Relaxed structures from a DFT study of Si on Hf's site next to a vacancy of O in HfZrO4 (Pc)

They can include metastable forms and reference structures, such as a clean host or a free molecule. Learned potentials proposed many of the starting structures, and made any amorphous part.

A periodic cell (Hf23O95SiZr24, charge -2), relaxed in HSE06:
143
Lattice="-5.2731 -10.1022 5.0861 -5.25 5.0511 -10.1482 5.2808 -5.0511 -10.1641" pbc="T T T"
Zr -0.134 -1.107 -17.843
O -1.371 -4.839 -16.489
O -1.381 0.197 -16.469
O -0.691 -2.18 -15.955
O -3.54 -7.767 -15.836
Hf -2.388 -6.157 -15.199
Hf 0.221 -3.841 -15.236
Hf -2.416 -1.181 -15.228
O -1.143 -4.857 -13.956
O -3.795 -0.166 -13.956
O -1.161 0.186 -13.953
O -3.746 -5.131 -13.933
O -4.607 -7.99 -13.451
O -1.935 -7.228 -13.43
O -4.547 -2.838 -13.422
O 0.737 -2.842 -13.437
O -1.905 -2.163 -13.424
Zr -2.809 -8.967 -12.733
Zr -5.426 -6.167 -12.749
Zr -0.137 -6.23 -12.686
Zr 2.517 -3.867 -12.667
Zr -0.116 -1.164 -12.689
Zr -2.783 1.2 -12.671
Zr -2.757 -3.816 -12.642
O 3.709 -5.061 -11.556
O -4.046 -10.28 -11.383
O -1.413 -9.92 -11.436
O -4.027 -5.212 -11.41
O 1.16 -5.188 -11.418
O -1.425 -4.872 -11.409
O -4.036 -0.194 -11.404
O -1.4 0.179 -11.417
O -3.352 -7.905 -10.918
O -0.72 -7.234 -10.881
O -3.355 -2.844 -10.853
O 1.976 -2.848 -10.852
O -0.713 -2.201 -10.9
O -5.959 -7.234 -10.85
O -5.969 -2.196 -10.85
O -3.306 2.129 -10.811
Hf -2.448 -11.267 -10.158
Hf 0.2 -8.898 -10.194
Hf -2.474 -6.236 -10.167
Hf -5.075 -8.905 -10.142
Hf 2.831 -6.197 -10.14
Hf -5.092 -3.896 -10.139
Hf 0.172 -3.872 -10.145
Hf -2.445 -1.163 -10.15
Hf -5.073 1.174 -10.117
O -3.789 -10.267 -8.871
O -1.18 -9.894 -8.913
O 1.363 -5.277 -8.896
O -3.835 -5.237 -8.881
O -6.471 -4.875 -8.858
O -1.22 -4.873 -8.886
O -3.82 -0.209 -8.87
O -6.451 0.139 -8.872
O -1.185 0.162 -8.899
O 3.92 -4.919 -8.839
O 0.709 -7.939 -8.359
O 3.37 -7.299 -8.37
O -1.93 -7.245 -8.352
O 0.712 -2.892 -8.351
O -1.918 -2.197 -8.362
O -1.875 -12.264 -8.325
O -4.526 -7.919 -8.324
O -7.176 -7.234 -8.336
O -4.561 -2.889 -8.324
O -7.205 -2.195 -8.298
O -4.564 2.148 -8.306
Zr -0.096 -11.248 -7.749
Zr -2.769 -8.938 -7.571
Zr 2.496 -8.908 -7.614
Zr -0.167 -6.251 -7.62
Zr -5.417 -6.238 -7.595
Zr -8.103 -3.933 -7.58
Zr -2.781 -3.875 -7.606
Zr 2.485 -3.932 -7.634
Zr -5.421 -1.205 -7.592
Zr -0.141 -1.198 -7.631
Zr -2.792 1.188 -7.617
O 1.237 -10.303 -6.371
O -4.054 -10.249 -6.352
O -9.127 -5.386 -6.43
O -1.398 0.182 -6.355
O -1.348 -10.107 -6.34
O -4.024 -5.248 -6.332
O 1.227 -5.248 -6.342
O -1.403 -4.892 -6.334
O -6.636 -4.805 -6.311
O -4.043 -0.187 -6.322
O -3.325 -7.927 -5.778
O 1.916 -7.916 -5.808
O -0.736 -7.318 -5.824
O -5.973 -7.236 -5.807
O 1.92 -2.872 -5.777
O -3.362 -2.848 -5.813
O -6.022 -2.19 -5.776
O -0.716 -2.206 -5.833
O -3.317 2.189 -5.785
Hf 0.191 -8.986 -5.066
Hf -5.09 -8.932 -5.078
Hf -7.753 -6.2 -5.071
Hf -2.437 -6.235 -5.055
Hf -5.077 -3.879 -5.071
Hf 0.201 -3.854 -5.056
Hf -2.435 -1.172 -5.063
Si 0.16 -12.729 -4.923
Hf -2.342 -11.326 -4.944
O -3.838 -10.306 -3.831
O -1.288 -9.724 -3.756
O -3.826 -5.214 -3.816
O -6.455 -4.881 -3.806
O -1.175 -4.88 -3.815
O -3.805 -0.176 -3.792
O -1.174 0.183 -3.837
O -9.029 -5.371 -3.698
O -4.556 -7.923 -3.277
O -4.571 -2.865 -3.265
O -1.912 -2.227 -3.324
O -7.15 -7.275 -3.24
O -1.958 -7.166 -3.218
O 0.707 -2.861 -3.244
O -1.982 -12.241 -3.14
Zr -2.809 -8.903 -2.534
Zr -5.427 -6.24 -2.529
Zr -0.154 -6.23 -2.529
Zr -2.775 -3.858 -2.533
Zr -0.147 -1.135 -2.453
O -4.047 -10.29 -1.289
O -4.052 -5.231 -1.267
O -1.422 -4.869 -1.251
O -1.415 -9.902 -1.244
O -3.36 -7.904 -0.718
O -5.971 -7.22 -0.689
O -3.37 -2.841 -0.748
O -0.707 -2.221 -0.698
Hf -2.438 -11.297 -0.014
Hf -5.091 -8.944 -0.011
Hf -2.442 -6.25 0.01
O -3.829 -10.249 1.213
O -3.839 -5.229 1.246
O -4.557 -7.923 1.803

A periodic cell (Hf23O95SiZr24, charge -1, net moment 1 μB), relaxed in HSE06:
143
Lattice="-5.2731 -10.1022 5.0861 -5.25 5.0511 -10.1482 5.2808 -5.0511 -10.1641" pbc="T T T"
Zr -0.156 -1.234 -17.729
O -1.209 -4.704 -16.605
O -1.405 0.194 -16.482
O -0.672 -2.135 -15.879
Si -2.379 -7.091 -15.158
Hf 0.16 -3.913 -15.229
Hf -2.437 -1.172 -15.195
O -3.812 -0.137 -13.953
O -3.953 -5.19 -13.9
O -1.125 -4.784 -13.871
O -1.182 0.206 -13.947
O -1.924 -7.267 -13.512
O -4.574 -7.963 -13.355
O -4.525 -2.803 -13.434
O 0.752 -2.84 -13.404
O -1.928 -2.159 -13.391
Zr -2.776 -3.936 -12.752
Zr -2.806 -8.975 -12.691
Zr -5.387 -6.187 -12.708
Zr -0.154 -6.191 -12.712
Zr 2.486 -3.861 -12.682
Zr -0.158 -1.197 -12.693
Zr -2.776 1.203 -12.68
O -4.037 -10.293 -11.405
O -1.417 -9.957 -11.421
O -4.021 -5.244 -11.381
O 1.206 -5.231 -11.415
O -1.42 -4.881 -11.389
O 3.839 -4.883 -11.393
O -4.038 -0.16 -11.403
O -1.426 0.196 -11.396
O -3.343 -7.918 -10.886
O -0.741 -7.27 -10.937
O -5.971 -7.237 -10.85
O -3.342 -2.857 -10.871
O 1.942 -2.868 -10.868
O -5.971 -2.185 -10.872
O -0.702 -2.185 -10.858
O -3.369 2.252 -10.896
Hf -5.079 -8.925 -10.152
Hf 0.187 -8.915 -10.158
Hf -2.457 -11.296 -10.134
Hf 2.799 -6.25 -10.128
Hf -2.45 -6.242 -10.144
Hf 0.174 -3.878 -10.146
Hf -5.045 -3.847 -10.141
Hf -2.453 -1.189 -10.148
Hf -5.085 1.177 -10.138
O -3.819 -10.276 -8.88
O -1.191 -9.913 -8.892
O -3.824 -5.226 -8.868
O 1.449 -5.208 -8.885
O -6.458 -4.864 -8.89
O -1.184 -4.884 -8.875
O 4.066 -4.887 -8.869
O -3.834 -0.184 -8.874
O -6.458 0.137 -8.932
O -1.199 0.172 -8.871
O 0.723 -7.87 -8.424
O -1.905 -12.297 -8.346
O -4.556 -7.919 -8.343
O 3.342 -7.25 -8.334
O -7.189 -7.213 -8.336
O -1.928 -7.241 -8.343
O -4.563 -2.867 -8.309
O 0.709 -2.863 -8.344
O -7.187 -2.184 -8.319
O -1.924 -2.185 -8.339
O -4.562 2.148 -8.327
Zr -7.991 -3.919 -7.68
Zr -0.135 -11.262 -7.615
Zr -2.785 -8.931 -7.599
Zr -0.144 -6.252 -7.604
Zr -5.406 -6.249 -7.61
Zr -2.788 -3.864 -7.602
Zr 2.478 -3.861 -7.604
Zr -0.153 -1.184 -7.607
Zr -5.455 -1.127 -7.583
Zr -2.788 1.168 -7.591
Zr 2.485 -8.973 -7.535
O 1.065 -10.101 -6.473
O -4.078 -10.285 -6.329
O -1.482 -9.975 -6.342
O -4.029 -5.264 -6.33
O 1.21 -5.223 -6.335
O -9.292 -5.074 -6.316
O -6.663 -4.874 -6.343
O -1.417 -4.865 -6.329
O -3.995 -0.251 -6.31
O -1.39 0.19 -6.316
O -0.621 -12.302 -5.773
O -3.364 -7.92 -5.785
O 1.925 -7.877 -5.791
O -0.735 -7.263 -5.819
O -5.989 -7.246 -5.796
O -3.369 -2.871 -5.778
O 1.907 -2.849 -5.807
O -0.729 -2.199 -5.807
O -3.351 2.181 -5.807
O -6.107 -2.265 -5.726
Hf -2.47 -11.283 -5.06
Hf 0.193 -8.953 -5.054
Hf -5.103 -8.936 -5.066
Hf -7.713 -6.214 -5.052
Hf -2.436 -6.249 -5.075
Hf 0.172 -3.872 -5.069
Hf -2.443 -1.177 -5.061
Hf 0.137 -13.988 -4.979
Hf -5.039 -3.93 -5.048
O -3.851 -10.295 -3.804
O -1.266 -9.896 -3.817
O -9.135 -5.313 -3.768
O -3.832 -5.242 -3.807
O -6.456 -4.905 -3.796
O -1.197 -4.875 -3.813
O -3.814 -0.173 -3.796
O -1.177 0.172 -3.785
O -1.916 -12.289 -3.272
O -4.567 -7.934 -3.252
O -7.195 -7.255 -3.266
O -1.938 -7.222 -3.252
O -4.56 -2.86 -3.287
O 0.695 -2.846 -3.264
O -1.913 -2.177 -3.253
Zr -2.793 -8.921 -2.535
Zr -5.426 -6.258 -2.505
Zr -0.149 -6.228 -2.529
Zr -2.796 -3.858 -2.538
Zr -0.155 -1.17 -2.493
O -4.043 -10.285 -1.253
O -1.399 -9.913 -1.272
O -4.051 -5.233 -1.27
O -1.424 -4.847 -1.272
O -3.351 -7.922 -0.696
O -5.978 -7.255 -0.694
O -3.358 -2.853 -0.75
O -0.715 -2.173 -0.699
Hf -2.439 -11.291 -0.02
Hf -5.082 -8.929 0.033
Hf -2.461 -6.215 -0.005
O -3.833 -5.239 1.243
O -3.822 -10.3 1.27
O -4.521 -7.936 1.877

A periodic cell (Hf23O95SiZr24), relaxed in HSE06:
143
Lattice="-5.2731 -10.1022 5.0861 -5.25 5.0511 -10.1482 5.2808 -5.0511 -10.1641" pbc="T T T"
Zr -0.078 -1.156 -17.803
O -1.411 -4.864 -16.494
O -1.395 0.185 -16.518
O -0.693 -2.194 -15.968
Hf -2.45 -6.253 -15.237
Hf 0.193 -3.874 -15.235
Hf -2.409 -1.174 -15.225
O -3.795 -0.168 -13.954
O -1.158 0.174 -13.975
O -3.817 -5.236 -13.928
O -1.177 -4.852 -13.944
O 0.734 -2.849 -13.452
O -4.655 -7.913 -13.427
O -1.955 -7.258 -13.446
O -4.538 -2.873 -13.428
O -1.907 -2.175 -13.43
Zr -2.796 -8.97 -12.713
Zr -0.165 -6.242 -12.701
Zr 2.499 -3.893 -12.717
Zr -2.754 -3.848 -12.677
Zr -0.136 -1.186 -12.701
Zr -2.781 1.203 -12.658
Zr -5.371 -6.121 -12.569
O 3.708 -5.035 -11.551
O -4.055 -10.27 -11.358
O -1.435 -9.923 -11.414
O -4.045 -5.178 -11.366
O 1.153 -5.209 -11.418
O -1.441 -4.88 -11.401
O -4.036 -0.195 -11.41
O -1.398 0.172 -11.424
O -3.384 -7.86 -10.936
O -0.727 -7.251 -10.89
O -5.995 -7.231 -10.882
O 1.969 -2.856 -10.891
O -3.341 -2.838 -10.876
O -5.97 -2.196 -10.894
O -0.699 -2.208 -10.907
O -3.307 2.129 -10.809
Hf 0.19 -8.91 -10.181
Hf 2.81 -6.233 -10.19
Hf 0.173 -3.878 -10.153
Hf -2.443 -1.17 -10.152
Hf -2.437 -11.295 -10.119
Hf -5.073 -8.899 -10.131
Hf -2.451 -6.238 -10.139
Hf -5.081 -3.825 -10.078
Hf -5.067 1.171 -10.133
O 4.064 -4.713 -8.957
O -3.785 -10.261 -8.851
O -1.145 -9.916 -8.885
O -3.798 -5.219 -8.862
O 1.432 -5.241 -8.88
O -6.437 -4.904 -8.883
O -1.171 -4.884 -8.875
O -3.823 -0.202 -8.876
O -6.467 0.205 -8.869
O -1.184 0.164 -8.895
O 0.742 -7.909 -8.379
O -1.907 -7.259 -8.365
O 0.761 -2.838 -8.379
O -7.127 -2.209 -8.401
O -1.896 -2.207 -8.371
O -1.864 -12.273 -8.275
O -4.516 -7.909 -8.342
O -7.173 -7.249 -8.35
O 3.364 -7.147 -8.342
O -4.528 -2.866 -8.313
O -4.569 2.15 -8.298
Zr -0.047 -11.253 -7.698
Zr -2.763 -8.925 -7.581
Zr 2.511 -8.863 -7.608
Zr -0.156 -6.259 -7.614
Zr -5.411 -6.219 -7.598
Zr -2.76 -3.87 -7.584
Zr 2.394 -3.93 -7.551
Zr -5.43 -1.177 -7.59
Zr -0.166 -1.185 -7.607
Zr -2.785 1.185 -7.609
Zr -8.107 -3.855 -7.513
O -9.132 -5.401 -6.413
O -1.406 0.17 -6.354
O -4.065 -10.279 -6.318
O 1.188 -10.235 -6.342
O -1.404 -10.128 -6.334
O -4.017 -5.259 -6.323
O 1.202 -5.234 -6.321
O -1.401 -4.903 -6.326
O -6.61 -4.818 -6.316
O -4.043 -0.176 -6.328
O -8.606 -2.702 -5.968
O -0.754 -7.332 -5.861
O -3.337 -7.946 -5.788
O 1.91 -7.888 -5.802
O -5.989 -7.239 -5.819
O -3.339 -2.871 -5.796
O 1.902 -2.847 -5.81
O -5.946 -2.162 -5.766
O -0.724 -2.215 -5.838
O -3.331 2.192 -5.777
Hf -2.569 -11.244 -5.066
Hf -5.125 -8.895 -5.07
Hf -7.755 -6.186 -5.074
Hf -2.458 -6.236 -5.069
Hf -5.08 -3.876 -5.069
Hf -2.447 -1.183 -5.06
Hf 0.183 -8.935 -5.048
Hf 0.169 -3.849 -5.02
Si -0.61 -13.311 -4.408
O -3.832 -10.287 -3.794
O -1.211 -9.967 -3.795
O -3.821 -5.235 -3.802
O -6.461 -4.88 -3.796
O -1.188 -4.905 -3.81
O -3.838 -0.199 -3.804
O -1.199 0.19 -3.84
O -9.046 -5.338 -3.682
O -1.821 -12.421 -3.376
O -4.554 -7.918 -3.281
O -1.904 -7.255 -3.294
O -4.574 -2.877 -3.25
O -1.908 -2.23 -3.319
O -7.159 -7.273 -3.249
O 0.706 -2.859 -3.244
Zr -2.801 -8.891 -2.526
Zr -5.438 -6.241 -2.519
Zr -0.142 -6.232 -2.529
Zr -2.783 -3.864 -2.541
Zr -0.135 -1.118 -2.455
O -4.048 -10.288 -1.277
O -1.429 -9.913 -1.255
O -4.066 -5.222 -1.251
O -1.419 -4.878 -1.263
O -3.361 -7.89 -0.768
O -5.989 -7.231 -0.699
O -3.362 -2.841 -0.746
O -0.714 -2.209 -0.683
Hf -2.476 -11.257 0.044
Hf -5.093 -8.941 -0.009
Hf -2.445 -6.239 0.012
O -3.86 -10.243 1.235
O -3.818 -5.219 1.282
O -4.557 -7.886 1.74

A periodic cell (Hf23O95SiZr24, charge +1, net moment 1 μB), relaxed in HSE06:
143
Lattice="-5.2731 -10.1022 5.0861 -5.25 5.0511 -10.1482 5.2808 -5.0511 -10.1641" pbc="T T T"
Zr -0.129 -1.18 -17.79
O -1.978 -5.311 -16.462
O -1.397 0.14 -16.489
O -0.775 -2.323 -16.062
Si -2.333 -6.441 -15.17
Hf -2.445 -1.203 -15.236
Hf 0.256 -3.785 -15.128
O -3.62 -5.353 -14.38
O -1.111 -4.894 -14.031
O -3.806 -0.217 -13.956
O -1.183 0.15 -13.973
O -1.965 -7.187 -13.607
O -1.865 -2.244 -13.482
O -4.553 -7.945 -13.38
O -4.519 -2.956 -13.446
O 0.78 -2.828 -13.394
Zr -2.738 -3.969 -12.854
Zr -2.753 -8.885 -12.688
Zr -5.436 -6.29 -12.674
Zr -0.111 -6.211 -12.738
Zr 2.543 -3.867 -12.657
Zr -0.147 -1.158 -12.658
Zr -2.785 1.179 -12.685
O -4.015 -5.242 -11.551
O -1.397 -4.87 -11.48
O -4.042 -10.286 -11.407
O -1.409 -9.92 -11.417
O 1.232 -5.227 -11.429
O 3.882 -4.865 -11.404
O -4.045 -0.181 -11.41
O -1.415 0.178 -11.414
O -0.746 -7.278 -10.988
O -3.352 -7.895 -10.898
O -5.993 -7.265 -10.89
O -3.346 -2.869 -10.919
O 1.948 -2.855 -10.871
O -5.994 -2.212 -10.901
O -0.7 -2.184 -10.88
O -3.364 2.227 -10.911
Hf -2.441 -11.25 -10.151
Hf 0.178 -8.897 -10.154
Hf -2.436 -6.211 -10.193
Hf -5.06 -3.873 -10.185
Hf 0.195 -3.861 -10.162
Hf -2.467 -1.204 -10.15
Hf -5.076 -8.934 -10.144
Hf 2.831 -6.231 -10.149
Hf -5.074 1.159 -10.122
O -3.816 -10.265 -8.874
O -1.189 -9.909 -8.89
O -3.821 -5.217 -8.941
O 1.451 -5.214 -8.894
O -6.445 -4.885 -8.873
O -1.186 -4.877 -8.924
O 4.102 -4.862 -8.899
O -3.812 -0.173 -8.877
O -1.176 0.171 -8.873
O -6.445 0.185 -8.787
O -4.548 -7.91 -8.356
O 0.725 -7.886 -8.396
O -1.909 -7.233 -8.4
O 3.352 -7.226 -8.374
O 0.707 -2.865 -8.351
O -7.171 -2.242 -8.396
O -1.927 -2.195 -8.355
O -4.524 2.22 -8.383
O -1.893 -12.273 -8.347
O -7.175 -7.251 -8.344
O -4.586 -2.858 -8.346
Zr -0.174 -11.296 -7.637
Zr -2.78 -8.893 -7.609
Zr 2.468 -8.902 -7.575
Zr -5.419 -6.237 -7.604
Zr -0.156 -6.222 -7.632
Zr -8.03 -3.857 -7.587
Zr -2.806 -3.858 -7.626
Zr 2.477 -3.876 -7.607
Zr -0.161 -1.191 -7.601
Zr -2.809 1.178 -7.602
Zr -5.512 -1.234 -7.513
O -4.038 -10.273 -6.321
O -1.392 -9.914 -6.333
O 1.217 -5.25 -6.34
O -4.044 -5.223 -6.342
O -9.296 -5.131 -6.297
O -6.678 -4.852 -6.307
O -1.426 -4.855 -6.348
O -4.221 -0.09 -6.324
O -1.472 0.158 -6.318
O -0.692 -12.261 -5.81
O -3.353 -7.894 -5.813
O 1.871 -7.949 -5.821
O -5.984 -7.244 -5.796
O -0.731 -7.239 -5.836
O 1.909 -2.865 -5.81
O -3.413 -2.802 -5.842
O -0.731 -2.212 -5.801
O -3.338 2.23 -5.793
O -8.579 -2.606 -5.739
O -6.066 -2.179 -5.659
Hf -2.453 -11.268 -5.062
Hf 0.139 -8.919 -5.104
Hf -2.451 -6.221 -5.073
Hf 0.178 -3.885 -5.071
Hf 0.201 -13.917 -5.044
Hf -5.088 -8.92 -5.047
Hf -7.71 -6.236 -5.041
Hf -5.084 -3.885 -5.041
Hf -2.444 -1.203 -5.039
O -3.806 -10.267 -3.789
O -1.151 -9.964 -3.798
O -9.057 -5.195 -3.786
O -3.811 -5.22 -3.788
O -6.441 -4.878 -3.777
O -1.177 -4.899 -3.791
O -3.769 -0.154 -3.787
O -1.162 0.161 -3.783
O -1.937 -12.309 -3.284
O -4.543 -7.908 -3.267
O -7.178 -7.251 -3.261
O -1.897 -7.267 -3.298
O -4.542 -2.861 -3.267
O 0.713 -2.871 -3.289
O -1.904 -2.2 -3.27
Zr -2.784 -8.913 -2.507
Zr -0.139 -6.281 -2.53
Zr -5.416 -6.248 -2.5
Zr -2.77 -3.871 -2.5
Zr -0.125 -1.188 -2.5
O -4.075 -10.279 -1.236
O -1.422 -9.937 -1.249
O -4.053 -5.228 -1.208
O -1.415 -4.885 -1.223
O -3.367 -7.894 -0.725
O -5.988 -7.248 -0.704
O -3.361 -2.85 -0.724
O -0.722 -2.202 -0.732
Hf -2.469 -11.284 0.025
Hf -5.096 -8.925 0.035
Hf -2.466 -6.235 0.039
O -3.814 -10.282 1.302
O -3.849 -5.267 1.388
O -4.557 -7.934 1.833

A periodic cell (Hf23O95SiZr24, charge +2), relaxed in HSE06:
143
Lattice="-5.2731 -10.1022 5.0861 -5.25 5.0511 -10.1482 5.2808 -5.0511 -10.1641" pbc="T T T"
Zr -0.063 -1.151 -17.823
O -1.392 0.174 -16.604
O -1.349 -4.841 -16.481
O -0.693 -2.179 -16.003
Hf -2.425 -1.175 -15.27
Hf 0.227 -3.821 -15.25
Hf -2.354 -6.056 -15.108
O -1.158 -4.862 -13.965
O -3.806 -0.177 -13.973
O -1.182 0.17 -14.021
O -3.783 -5.181 -13.886
O -4.443 -7.901 -13.827
O -1.884 -7.253 -13.467
O 0.724 -2.828 -13.468
O -1.911 -2.175 -13.467
O -4.549 -2.842 -13.447
Zr -2.742 -8.958 -12.695
Zr -0.131 -6.254 -12.651
Zr -5.372 -6.244 -12.665
Zr 2.475 -3.861 -12.695
Zr -0.145 -1.166 -12.704
Zr -2.798 1.199 -12.715
Zr -2.782 -3.79 -12.623
O 3.679 -5.048 -11.588
O -4.043 -10.253 -11.367
O -1.408 -9.935 -11.405
O -4.075 -5.196 -11.382
O 1.139 -5.206 -11.398
O -1.454 -4.887 -11.411
O -4.033 -0.127 -11.412
O -1.412 0.203 -11.437
O -3.43 -7.821 -11.049
O -3.411 2.353 -10.977
O -6.009 -7.272 -10.922
O -0.748 -7.276 -10.898
O 1.915 -2.852 -10.891
O -3.387 -2.81 -10.881
O -5.992 -2.187 -10.887
O -0.746 -2.214 -10.94
Hf 2.794 -6.218 -10.193
Hf -2.436 -1.157 -10.155
Hf -2.44 -11.279 -10.128
Hf -5.076 -8.913 -10.139
Hf 0.188 -8.919 -10.142
Hf -2.473 -6.228 -10.15
Hf -5.103 -3.859 -10.129
Hf 0.161 -3.856 -10.142
Hf -5.083 1.191 -10.15
O 4.295 -4.731 -9.15
O -3.795 -10.256 -8.864
O -1.16 -9.933 -8.87
O -3.822 -5.214 -8.865
O 1.507 -5.186 -8.886
O -6.479 -4.87 -8.864
O -1.176 -4.892 -8.882
O -3.823 -0.186 -8.891
O -1.171 0.145 -8.898
O -6.449 0.178 -8.873
O -4.512 -7.899 -8.38
O 0.762 -7.89 -8.373
O -7.146 -7.27 -8.39
O -1.906 -7.272 -8.388
O 3.395 -7.172 -8.386
O 0.719 -2.838 -8.372
O -7.197 -2.197 -8.374
O -1.92 -2.204 -8.379
O -4.526 2.167 -8.361
O -1.881 -12.293 -8.342
O -4.578 -2.862 -8.335
Zr -0.127 -11.305 -7.622
Zr -2.755 -8.93 -7.579
Zr 2.527 -8.867 -7.632
Zr -5.422 -6.264 -7.585
Zr -0.158 -6.242 -7.609
Zr -8.013 -3.883 -7.64
Zr -2.799 -3.855 -7.594
Zr 2.463 -3.827 -7.6
Zr -5.438 -1.188 -7.609
Zr -0.155 -1.191 -7.591
Zr -2.782 1.15 -7.61
O -1.417 0.174 -6.351
O 1.285 -10.449 -6.27
O -4.042 -10.296 -6.318
O -1.373 -10.032 -6.314
O -4.096 -5.22 -6.316
O 1.205 -5.243 -6.34
O -6.793 -4.952 -6.325
O -1.449 -4.9 -6.332
O -4.061 -0.196 -6.333
O -9.433 -4.369 -5.998
O -6.303 -2.34 -5.886
O 1.925 -7.954 -5.827
O -3.343 -7.92 -5.815
O -5.964 -7.274 -5.792
O -0.73 -7.306 -5.841
O 1.884 -2.853 -5.829
O -3.455 -2.809 -5.827
O -0.774 -2.236 -5.85
O -3.333 2.203 -5.824
O -0.681 -12.522 -5.749
Hf -5.069 -8.943 -5.058
Hf 0.196 -8.944 -5.057
Hf -2.46 -6.249 -5.06
Hf -5.115 -3.871 -5.063
Hf 0.157 -3.882 -5.068
Hf -2.464 -1.165 -5.082
Hf -2.452 -11.322 -5.035
Hf -7.676 -6.275 -4.952
Si 0.033 -13.776 -4.924
O -1.181 0.172 -3.853
O -3.789 -10.295 -3.778
O -1.145 -9.958 -3.788
O -3.821 -5.231 -3.798
O -6.414 -4.897 -3.776
O -1.198 -4.894 -3.806
O -3.823 -0.171 -3.799
O -8.972 -5.377 -3.635
O -1.876 -12.295 -3.253
O -4.521 -7.932 -3.268
O -7.102 -7.319 -3.268
O -1.91 -7.253 -3.282
O 0.693 -2.861 -3.308
O -4.55 -2.85 -3.312
O -1.891 -2.21 -3.321
Zr -2.766 -8.92 -2.512
Zr -5.379 -6.267 -2.501
Zr -0.15 -6.227 -2.528
Zr -2.789 -3.875 -2.542
Zr -0.246 -1.193 -2.52
O -1.415 -9.95 -1.254
O -1.426 -4.854 -1.255
O -4.059 -10.295 -1.189
O -4.045 -5.223 -1.24
O -3.386 -2.822 -0.777
O -3.353 -7.907 -0.732
O -5.976 -7.248 -0.702
O -0.726 -2.192 -0.739
Hf -2.468 -11.298 0.014
Hf -5.095 -8.91 0.029
Hf -2.471 -6.22 0
O -3.821 -5.199 1.304
O -3.829 -10.323 1.425
O -4.5 -7.883 1.796
